Simulation summary

Compound & System & Method & Remark & Result \\
\hline
amorphous In-Ga-Zn-O (In:Ga:Zn = 1:3:6) & Ga atom (neighbours O at 1.83, 1.88 and 1.94 Å; H at 1.57 Å; nearest metal Zn at 3.04 Å; 1.57 Å from the defect) at an O vacancy with one H 4.2 Å away (charge -1; as H on metal; the missing O was bonded to 1 Ga and 3 Zn; the metals nearest to the vacant site are Zn at 1.4 Å, Zn at 1.4 Å, Zn at 1.6 Å, Zn at 3.4 Å and Zn at 3.4 Å) & r2SCAN & such values missed their lab check; a learned potential made the glass; metals trap two of the electrons, and in HSE06 such forms are almost never as stable as charge +1 & quadrupole interaction constant C_Q of the ⁷¹Ga nucleus 23.9 MHz; quadrupole asymmetry parameter η 0.64 \\
amorphous GaZnO_x (Ga/Zn = 2/1) & Ga atom (bonded to 5 O; to 4 O without the defect; 3.95 Å from the defect) at an O vacancy (charge +2; the missing O was bonded to 2 Ga and 2 Zn; nearest metals Ga at 2.1 Å, Ga at 2.3 Å, Zn at 2.4 Å, Zn at 2.7 Å and Ga at 3.6 Å) & r2SCAN & such values missed their lab check; a learned potential made the glass; the sign means little, as η is near 1 & quadrupole interaction constant C_Q of the ⁷¹Ga nucleus 13.8 MHz; quadrupole asymmetry parameter η 0.96 \\
amorphous GaZnO_x (Ga/Zn = 1/2) & Ga atom (bonded to 4 O; 3.43 Å from the defect) at interstitial H (charge -1; as a hydroxyl; nearest metals Ga at 2.4 Å, Ga at 2.6 Å, Zn at 2.6 Å, Zn at 2.8 Å and Zn at 3.0 Å) & LAK on r2SCAN geometries & such values missed their lab check; a learned potential made the glass; metals trap two of the electrons, and in HSE06 such forms are almost never as stable as charge +1 & quadrupole interaction constant C_Q of the ⁷¹Ga nucleus 18.8 MHz \\
amorphous InGaO_x (In/Ga = 1/5) & Ga atom (bonded to 4 O; 2.74 Å from the defect) at interstitial H (charge -1; as a hydroxyl; nearest metals Ga at 2.4 Å, In at 2.6 Å, Ga at 2.7 Å, Ga at 2.9 Å and Ga at 2.9 Å) & HSE06 on r2SCAN geometries & such values missed their lab check; a learned potential made the glass; metals trap two of the electrons, and in HSE06 such forms are almost never as stable as charge +1 & quadrupole interaction constant C_Q of the ⁷¹Ga nucleus -14.4 MHz \\
amorphous Ga2O3 & Ga atom (bonded to 6 O; 3.21 Å from the defect) at an O vacancy (charge 0; the missing O was bonded to 3 Ga; nearest metals Ga at 1.7 Å, Ga at 1.7 Å, Ga at 2.1 Å, Ga at 3.1 Å and Ga at 3.2 Å) & r2SCAN & such values missed their lab check; a learned potential made the glass & quadrupole interaction constant C_Q of the ⁷¹Ga nucleus 16.4 MHz; quadrupole asymmetry parameter η 0.44 \\
underdense amorphous InGaZnO$_4$ of density 5.53 g/cm³ & Ga atom (bonded to 4 O; 3.78 Å from the defect) at interstitial H (charge +1; as a hydroxyl; nearest metals Ga at 2.3 Å, Zn at 2.4 Å, Zn at 2.5 Å, Zn at 2.5 Å and Ga at 2.9 Å) & r2SCAN & such values missed their lab check; a learned potential made the glass & quadrupole interaction constant C_Q of the ⁷¹Ga nucleus 24.0 MHz; quadrupole asymmetry parameter η 0.22 \\
amorphous GaZnO_x (Ga/Zn = 1/5) & Ga atom (bonded to 4 O; 3.57 Å from the defect) at an O vacancy (charge +2; the missing O was bonded to 4 Zn; nearest metals Zn at 2.0 Å, Zn at 2.2 Å, Zn at 2.6 Å, Zn at 2.9 Å and Zn at 3.3 Å) & LAK on r2SCAN geometries & such values missed their lab check; a learned potential made the glass & quadrupole interaction constant C_Q of the ⁷¹Ga nucleus 15.1 MHz \\
amorphous InGaO_x (In/Ga = 1/2) & Ga atom (bonded to 5 O; 3.12 Å from the defect) at interstitial H (charge -1; as H on metal; nearest metals Ga at 1.7 Å, In at 2.1 Å, Ga at 2.5 Å, Ga at 3.1 Å and Ga at 3.4 Å) & r2SCAN & such values missed their lab check; a learned potential made the glass; usually not the lowest form at this charge & quadrupole interaction constant C_Q of the ⁷¹Ga nucleus 15.4 MHz; quadrupole asymmetry parameter η 0.34 \\
amorphous In-Ga-Zn-O (In:Ga:Zn = 1:4:1) & Ga atom (bonded to 4 O; 3.54 Å from the defect) at an O vacancy holding two H (charge 0; as two H on metals; the missing O was bonded to 2 Ga and 1 Zn; nearest metals Ga at 1.8 Å, Ga at 2.4 Å, Zn at 2.6 Å, Ga at 3.0 Å and Ga at 3.6 Å) & r2SCAN & such values missed their lab check; a learned potential made the glass; includes a lasting rearrangement of the glass & quadrupole interaction constant C_Q of the ⁷¹Ga nucleus 20.2 MHz; quadrupole asymmetry parameter η 0.85 \\
amorphous GaZnO_x (Ga/Zn = 5/1) & Ga atom (bonded to 4 O; to 5 O without the defect; 2.19 Å from the defect) at an O vacancy (charge +2; the missing O was bonded to 3 Ga; nearest metals Ga at 2.0 Å, Ga at 2.2 Å, Ga at 2.2 Å, Ga at 3.1 Å and Ga at 3.6 Å) & r2SCAN & such values missed their lab check; a learned potential made the glass & quadrupole interaction constant C_Q of the ⁷¹Ga nucleus 22.2 MHz; quadrupole asymmetry parameter η 0.48 \\
amorphous GaZnO_x (Ga/Zn = 1/1) & Ga atom (bonded to 4 O; 3.97 Å from the defect) at interstitial H (charge +1; as a hydroxyl; nearest metals Ga at 2.4 Å, Zn at 2.7 Å, Ga at 2.8 Å, Zn at 2.8 Å and Ga at 3.4 Å) & HSE06 on r2SCAN geometries & such values missed their lab check; a learned potential made the glass & quadrupole interaction constant C_Q of the ⁷¹Ga nucleus -9.3 MHz \\
amorphous In-Ga-Zn-O (In:Ga:Zn = 2:3:1) & Ga atom (bonded to 4 O; 2.57 Å from the defect) at interstitial H (charge -1; as a hydroxyl; nearest metals Ga at 2.6 Å, Ga at 2.6 Å, Ga at 2.8 Å, Ga at 3.4 Å and Zn at 3.4 Å) & LAK on r2SCAN geometries & such values missed their lab check; a learned potential made the glass; it may ionize in a larger cell; metals trap two of the electrons, and in HSE06 such forms are almost never as stable as charge +1 & quadrupole interaction constant C_Q of the ⁷¹Ga nucleus -12.0 MHz \\